{"compound": "ordered Mg₀.₂Hg₀.₈S₀.₈Te₀.₂", "space_group": "I4̄m2", "method": "HSE06", "calculated smallest valence-to-conduction band gap at the same k-point [eV]": 0.364}
{"compound": "TiGeO₄", "space_group": "I4̄m2", "method": "GW (G₀W₀@PBE)", "calculated smallest valence-to-conduction band gap at the same k-point [eV]": 4.598}
{"compound": "LiH₃O₂", "space_group": "C2/m", "system": "ε_biax = -1.5% in the (001) plane", "method": "r2SCANh", "calculated smallest valence-to-conduction band gap at the same k-point [eV]": 6.753}
{"compound": "Cd₂Ag₃AsO₆", "space_group": "C2/m", "system": "+2.4% shear, axes [010] and [100]", "method": "HSE06", "calculated smallest valence-to-conduction band gap at the same k-point [eV]": 1.428, "elastic strain energy [meV atom⁻¹]": 1.098, "tangential stress [GPa]": 1.036}
{"compound": "CdNa₄As₂", "space_group": "R3̄m", "system": "(0001) plane strained biaxially by +2.4%, remaining dimensions unchanged", "method": "HSE06", "calculated smallest valence-to-conduction band gap at the same k-point [eV]": 1.153, "reciprocal of the direction-averaged inverse hole effective mass [mₑ]": 0.639, "elastic strain energy [meV atom⁻¹]": 5.519, "average in-plane stress (σ_xx + σ_yy)/2 (tensile > 0) [GPa]": 1.183}
{"compound": "KSeO₄", "space_group": "P1̄", "system": "under uniaxial strain of +1.5% in the [100] direction", "method": "DSH", "calculated smallest valence-to-conduction band gap at the same k-point [eV]": 9.145}
{"compound": "bismuth antimonate", "space_group": "Cmc2₁", "method": "MVS", "calculated smallest valence-to-conduction band gap at the same k-point [eV]": 3.664}
{"compound": "CaB₂Se₄", "space_group": "Cccm", "method": "HSE06", "calculated smallest valence-to-conduction band gap at the same k-point [eV]": 2.397}
{"compound": "C₇H₅NS₅", "space_group": "P1̄", "method": "HSE06+D3(BJ)", "calculated smallest valence-to-conduction band gap at the same k-point [eV]": 1.938}
{"compound": "SnHfPb₂O₆", "space_group": "P4/mmm", "method": "PBEsol", "calculated smallest valence-to-conduction band gap at the same k-point [eV]": 2.438}
{"compound": "MgPbS₂", "space_group": "Pmmn", "system": "in the unit cell of BaMgS₂", "method": "HSE06", "calculated smallest valence-to-conduction band gap at the same k-point [eV]": 2.574}
{"compound": "CdGeCl4", "space_group": "C2/m", "system": "on the lattice of CdGeBr4", "method": "GW (G₀W₀@HSE06)", "calculated smallest valence-to-conduction band gap at the same k-point [eV]": 5.501}
{"compound": "MgCd2Zn2O5", "space_group": "I-4m2", "method": "HSE06", "calculated smallest valence-to-conduction band gap at the same k-point [eV]": 1.928, "median energy of optical transitions [eV]": 8.567}
{"compound": "BiNa₂RbFr₃As", "space_group": "P3m1", "system": "in the unit cell of Cs₃RbNa₂BiAs", "method": "HSE06", "calculated smallest valence-to-conduction band gap at the same k-point [eV]": 0.402}
{"compound": "SrBa₂P₂O₈", "space_group": "R3̄m", "method": "evGW0@PBEsol", "calculated smallest valence-to-conduction band gap at the same k-point [eV]": 8.266}
{"compound": "Cd₅SnSeTe₅", "space_group": "Pm", "method": "GW (G₀W₀@r2SCAN)", "calculated smallest valence-to-conduction band gap at the same k-point [eV]": 1.323}